When Zr<sub>2</sub>TiS<sub>2</sub>Se<sub>4</sub> (space group C2/m, #12) is calculated with HSE06+D3(BJ), the calculated band gap E<sub>g</sub> is 0.80 eV.

We ran GGA-PBEsol on NaLiZnS<sub>2</sub> (space group P3m1, #156) and found that its volume is 17.9 Å^3/atom.

We ran GGA-PBEsol on BaMg3Te4 (space group P63/mmc) and found that its bulk modulus is 44 GPa.

When CaAg<sub>2</sub>Ga<sub>3</sub> (space group P6/mmm, #191) is calculated with GGA-PBEsol, the ΔH<sub>f</sub> is -0.29 eV/atom.

We ran r²SCAN on K<sub>2</sub>RbBiF<sub>6</sub> (space group R3, #146) and found that its mass per unit volume is 3.913 g/cm3, its mean NN distance is 2.383 Å, its a-axis length is 6.646 Å, its lattice parameter c is 16.20 Å, its average distance from Rb to its 6 nearest neighbors is 2.800 Å and its average distance from K to its 6 nearest neighbors is 2.658 Å.

We ran GGA-PBEsol on ZrO (space group Fm-3m, #225) (using the ZrC cell parameters) (remark: without LO-TO splitting) and found that its highest Γ-point phonon frequency is 313 1/cm.

When In<sub>5</sub>AlN<sub>6</sub> (space group Cmmm, #65) is calculated with r²SCAN, the ΔH<sub>f</sub> is -0.07 eV/atom.

When ordered Cd<sub>0.2</sub>Zn<sub>0.8</sub>Te (space group R3m, #160) is calculated with SevenNet-l3i5 (machine-learned potential), the polycrystalline shear modulus in the Voigt-Reuss-Hill approximation is 17.16 GPa, the Hill Young's modulus E<sub>H</sub> is 45.25 GPa, the C<sub>11</sub> is 65.04 GPa, the C<sub>12</sub> is 32.77 GPa, the C<sub>13</sub> is 24.45 GPa and the C<sub>33</sub> is 80.47 GPa.

We ran PET-OMAD-S (machine-learned potential) on tetragonal SiS2 (space group I-42d) and found that its polycrystalline shear modulus in the Voigt-Reuss-Hill approximation is 14.89 GPa, its Hill Young's modulus E<sub>H</sub> is 36.96 GPa, its C<sub>11</sub> is 49.49 GPa, its C<sub>12</sub> is -5.27 GPa, its C<sub>13</sub> is 26.57 GPa and its C<sub>33</sub> is 45.97 GPa.

We ran r²SCAN on ZrTiCl<sub>5</sub>F (space group I4mm, #107) (remark: not the ground state) and found that its volume is 27.7 Å^3/atom.

When BeCuP (space group P63mc) is calculated with HSE06, the calculated E<sub>g</sub>^dir is 2.139 eV.

When Ir2Ga3 (space group P-3m1) is calculated with r²SCAN, the volume is 15.7 Å^3/atom.

We ran r²SCAN on LaYHgZn (space group F-43m, #216) and found that its density of states within about 0.2 eV of the Fermi energy is 1.133 states/eV per atom and its average Fermi velocity is 2.618 10⁵ m/s.

We ran HSE12 on RuCoAl (space group Cmcm, #63) and found that its net spin moment is 0.95 μB per atom.

When TaMoGa (space group I4mm, #107) is calculated with r²SCAN, the density of states within about 0.2 eV of the Fermi energy is 0.310 states/eV per atom, the average Fermi velocity is 3.717 10⁵ m/s, the direction-averaged Drude plasma frequency is 2.861 eV, the intraband plasma energy for polarisation parallel to the basal plane is 2.670 eV, the c-axis unscreened plasma energy is 3.209 eV and the orientation-averaged ρλ product is 27.01 10⁻¹⁶ Ω m².

We ran PET-MAD-S 1.6 (machine-learned potential) on NaPd<sub>2</sub> (space group Fd-3m, #227) and found that its polycrystalline P-wave velocity is 4.381 km s⁻¹, its polycrystalline transverse sound velocity is 2.327 km s⁻¹ and its θ<sub>D</sub> from elastic constants is 297.2 K.

When K2HfCl4Br2 (space group I4/m) (on the lattice of Rb2HfCl4Br2) is calculated with r2SCAN+D3(BJ)-ATM (remark: without LO-TO splitting), the highest Γ-point phonon frequency is 311 1/cm.

When MgZn3S2Se2 (space group R3m) (+1% uniaxial strain along [0001], other dimensions held) is calculated with r²SCAN, the total energy per atom referenced to zero strain is 0.852 meV atom⁻¹ and the σ<sub>uniaxial</sub> (tensile > 0) is 1.237 GPa.

When Cd3ZnS3Te (space group P3m1) is calculated with r²SCAN (remark: without LO-TO splitting), the highest Γ-point phonon frequency is 319 1/cm.

When YScAl2N4 (space group C2/m) (+4.5% biaxial strain in the (001) plane, other dimensions held) is calculated with LDA, the calculated E<sub>g</sub>^dir is 1.517 eV.

When β-InSe ([1-100] axis strained uniaxially by +2%) is calculated with rVV10, the lowest optical phonon frequency at Γ (imaginary shown as negative) is 15.13 1/cm.

When In2Al2NSb3 (space group P-4m2) is calculated with r²SCAN, the lowest optical phonon frequency at Γ (imaginary shown as negative) is 41.41 1/cm.

We ran MACE-MPA-0 (machine-learned potential) on MnV<sub>4</sub>W (space group F-43m, #216) and found that its polycrystalline shear modulus in the Voigt-Reuss-Hill approximation is 69.21 GPa, its Hill Young's modulus E<sub>H</sub> is 180.5 GPa, its C<sub>11</sub> is 241.8 GPa, its C<sub>12</sub> is 109.1 GPa, its C<sub>44</sub> is 71.18 GPa and its Poisson's ratio (Voigt–Reuss–Hill average) is 0.304.

We ran r²SCAN on AlAg2InO4 (space group P-3m1) (on the lattice of ScAg2InO4) and found that its mean NN distance is 2.111 Å and its avg. NN distance at the Al site (6 neighbors) is 2.070 Å.